At the r²SCAN level, Ru [Fm-3m] (in compression along [100], other stresses relaxed) (remark: run without spin, though a magnetic state lies lower at the highest stress; past the first instability in r2SCAN) shows a true compressive stress (at 16% compressive strain) of 46.1 GPa.

At the RPBE//rev-vdW-DF2 level, Cl atom transfer from adsorbed SiHCl<sub>2</sub> to the Si-terminated (112) surface of tetragonal MoSi<sub>2</sub>, leaving SiHCl* (remark: no saddle, as the path falls straight to the products) shows an energy of the proposed path's top above the adsorbed reactant of 0.48 eV.

According to r2SCAN ΔSCF, Al on Si's site next to interstitial O in diamond cubic Si [Fd-3m] (charge +1, atom: Al with 1 O at 1.79 Å and 2 Si at 2.34 Å, part of the defect) (remark: such values missed their lab check, which had only other elements; one k-point can split like atoms by about 0.3 eV; less sure, as charge may have moved towards the hole) has a core-level Al 2p binding-energy shift (relative to Al on Si's site at charge -1) of 2.36 eV and a final-state (screening) part of the Al 2p shift (relative to Al on Si's site at charge -1) of 0.19 eV.

According to r2SCAN+rVV10, anion-site Se-doped P21/c monoclinic Hf<sub>0.5</sub>Zr<sub>0.5</sub>O<sub>2</sub> at 6.25% of anion sites (stress-free, one quasi-random Hf16Zr16O60Se4 cell) has a mean Born effective charge of Hf of 5.34 e, a mean Born effective charge of Zr of 5.20 e, a mean Born effective charge of O of -2.68 e and a mean Born effective charge of Se of -1.89 e.